First-principles data

MACE-MPA-0 (machine-learned potential) predicts that a substitutional In impurity at the Ti site in CdI2-type TiTe$_2$ (1 in 9) (remark: doubtful: it includes the strain energy of another functional's geometry) has a substitution energy of 2.28 eV.

r²SCAN+D3(BJ)-ATM predicts that a substitutional Sc impurity at the La site in cubic BaLaAl$_2$O$_6$ (space group Fm$\bar{3}$m, No. 225) (1 in 4) has a substitution energy of 2.16 eV.

r2SCAN predicts that a substitutional Hf impurity at the Ti site in tetragonal TiCoNi$_2$Al$_4$ (space group P4/mmm, No. 123) (1 in 4) has a substitution energy of 0.47 eV.

PBEsol predicts that a substitutional P impurity at the S site (next to 2 Cr, 1 Ga and 1 Ti) in orthorhombic Ti$_2$Cr$_2$GaS$_8$ (space group Imm2, No. 44) (1 in 16) has a substitution energy of 1.28 eV.

PBEsol gives a substitutional Mn impurity at the Mo site in A15 Mo$_3$Pt (space group Pm$\bar{3}$n, No. 223) (1 in 24) a substitution energy of 0.23 eV.

PET-OMat-S (machine-learned potential) gives a substitutional Pb impurity at the Ga site (site 3 of 3) in orthorhombic Ba$_2$MgGa$_4$Al$_3$ (space group C222, No. 21) (1 in 12) a substitution energy of 0.30 eV.

rVV10 predicts that Te substituting for Ga in GaS (space group R-3m) (1 in 14) has a substitution energy of 3.49 eV.

HSE06 gives a substitutional Ge impurity at the As site (site 4 of 4) in monoclinic ordered In$_{0.875}$Ga$_{0.125}$As (space group P2, No. 3) (1 in 16) a substitution energy of 1.63 eV.

HSE06 predicts that a substitutional Si impurity at the C site (next to 3 Nb and 3 V) in trigonal TaNb$_4$VC$_3$ (space group P3m1, No. 156) (1 in 12) has a substitution energy of 2.84 eV.

HSE06 predicts that a substitutional As impurity at the Sb site in rhombohedral CdInSbTe (space group R3m, No. 160) (1 in 7) (remark: doubtful: it includes the strain energy of another functional's geometry) has a substitution energy of -0.17 eV.

r²SCAN+rVV10 predicts that a substitutional Ni impurity at the Pd site (next to 12 Pd) in monoclinic TiPd$_7$ (space group C2/m, No. 12) (1 in 28) has a substitution energy of 0.45 eV.

PET-OMat-S (machine-learned potential) predicts that a substitutional Se impurity at the As site (4-fold site) in orthorhombic Ba$_3$PAs (space group Cmmm, No. 65) (1 in 6) has a substitution energy of -1.30 eV.

optB88-vdW predicts that Al substituting for Ni in NiCr2O4 (space group I41/amd) (1 in 4) (remark: doubtful: it includes the strain energy of another functional's geometry) has a substitution energy of -5.70 eV.

r2SCAN gives a substitutional Bi impurity at the Ge site in orthorhombic GeSi$_{11}$ (space group C222, No. 21) (1 in 4) a substitution energy of 1.68 eV.

r2SCAN predicts that Pd substituting for Ni in NiCo2S4 (space group I41/amd) (1 in 4) has a substitution energy of 0.59 eV.

PET-MAD-S 1.6 (machine-learned potential) gives a substitutional P impurity at the C site (next to 6 Ta) in trigonal Ta$_2$Nb$_3$C$_2$N$_3$ (space group P3m1, No. 156) (1 in 8) a substitution energy of 0.39 eV.

HSE06 gives a substitutional Au impurity at the Cu site (site 2 of 4) in ζ-Cu$_{10}$Sn$_3$ (space group P6$_3$/m, No. 176) (1 in 20) a substitution energy of 0.03 eV.

HSE06 gives a substitutional Hf impurity at the Zr site in tetragonal ZrNbRu$_2$ (space group P4/mmm, No. 123) (1 in 8) a substitution energy of -0.25 eV.

HSE06 gives a substitutional Sb impurity at the As site (site 2 of 2) in rhombohedral Y$_8$GeAs$_4$S$_3$ (space group R$\bar{3}$m, No. 166) (1 in 8) a substitution energy of 1.28 eV.

HSE06 gives a substitutional In impurity at the Al site (site 2 of 3) in orthorhombic La$_2$Au$_3$AgAl$_4$ (space group C222, No. 21) (1 in 12) a substitution energy of 0.46 eV.

PET-OMAD-S (machine-learned potential) predicts that Al substituting for Si (next to 5 Hf, 3 Pd and 1 Si) in Hf2PdSi2 (space group C2/m) (1 in 12) has a substitution energy of 0.73 eV.

HSE06 gives a substitutional vanadium impurity at the Au site in A15 Ta$_3$Au (1 in 8) a substitution energy of -1.29 eV.

SG4 gives a substitutional Zn impurity at the Cu site in cubic NiCuAl$_2$ (space group Fm$\bar{3}$m, No. 225) (1 in 8) a substitution energy of 0.87 eV.

PET-OMAD-S (machine-learned potential) gives a substitutional Ag impurity at the Ta site in trigonal TaSi$_2$ (space group P3$_2$12, No. 153) (1 in 9) a substitution energy of 3.81 eV.

HSE06 gives a substitutional Bi impurity at the Ge site (5-fold site) in tetragonal BaPtGe$_3$ (space group I4mm, No. 107) (1 in 15) a substitution energy of 0.35 eV.

PBEsol gives a substitutional Si impurity at the Sb site in hexagonal Au$_2$Sb (space group P6$_3$/mmc, No. 194) (1 in 8) a substitution energy of 0.18 eV.

r²SCAN+SOC predicts that a substitutional W impurity at the Ta site (site 1 of 2) in tetragonal Ta$_3$Nb$_4$ (space group I4/mmm, No. 139) (1 in 15) (remark: doubtful: it includes the strain energy of another functional's geometry) has a substitution energy of -0.04 eV.

PBEsol+D3(BJ) predicts that Ge substituting for Al (site 2 of 2) in Ga2Al3P5 (space group C2) (1 in 9) (remark: doubtful: it includes the strain energy of another functional's geometry) has a substitution energy of 1.83 eV.

MS1 predicts that Cl substituting for O in Cs2KIrO6 (space group Fm-3m) (1 in 24) (remark: doubtful: it includes the strain energy of another functional's geometry) has a substitution energy of -0.66 eV.

r2SCAN gives a substitutional Co impurity at the Pt site (site 1 of 3) in monoclinic BaPt$_2$P$_3$ (space group P2$_1$/c, No. 14) (1 in 8) a substitution energy of 1.54 eV.

HSE06 gives a substitutional Si impurity at the As site in triclinic Ca$_2$AlGeAs (space group P$\bar{1}$, No. 2) (1 in 6) a substitution energy of 2.74 eV.

r2SCAN gives a substitutional Nb impurity at the Sc site in rock-salt ScN (1 in 16) a substitution energy of 1.27 eV.